Computed values

r²SCAN molecular dynamics predicts that the recoil ejection of Mo from the surface of N/Mo(110) at a coverage of 1.2 atoms/nm² (kick along the outward normal to the Mo atom, which has 10 Mo-Mo and 1 Mo-N bonds to the surface and lies 1.10 Å below the highest atom, 0.84 nm² cell at 0 K, one trajectory after a recoil of 9.643 eV) has a force pulling the Mo atom back toward the surface at 109.72 fs of 1.98 eV/Å, a force pulling the Mo atom back toward the surface at 137.79 fs of 1.33 eV/Å, a force pulling the Mo atom back toward the surface at 177.09 fs of 0.55 eV/Å and a force pulling the Mo atom back toward the surface at 233.23 fs of 0.14 eV/Å.